Compound & System & Theory & Remark & Result \\
\hline
fluorinated (001) surface of monoclinic HfO2 with a bridging F coverage of 7.6 nm⁻² & C atom (bonded to O and 2 C) of intact adsorbed hexafluoroacetylacetone (enol), coverage 0.95 × 10¹⁴ cm⁻² & r2SCAN ΔSCF on r2SCAN+rVV10 geometries & not checked against measurements; one of several forms of this termination; the surface is metastable, as it has a lower form; at best metastable, as a reacted form is lower & C 1s core-level shift (CLS) with respect to the C atom of the free Hhfac molecule that is bonded to O and 2 C and lies 1.23, 1.43 and 1.54 Å from its heavy neighbours -2.14 eV; initial-state part of the C 1s shift (relative to C bonded to O and 2 C in gaseous Hhfac, 1.23, 1.43 and 1.54 Å from its heavy neighbours) -0.86 eV; final-state (screening) part of the C 1s shift (relative to C bonded to O and 2 C in gaseous Hhfac, 1.23, 1.43 and 1.54 Å from its heavy neighbours) -1.28 eV \\
α-cristobalite SiO2(101) with 4.9 single silanols per nm² & C atom (bonded to 2 H, O and C; one of 3 alike) of intact adsorbed Al(OEt)3, coverage 0.61 per nm² & HSE06 ΔSCF on r2SCAN+rVV10 geometries & not checked against measurements & core-level C 1s binding-energy shift (relative to C bonded to 2 H, O and C in gaseous Al(OEt)3) -0.34 eV \\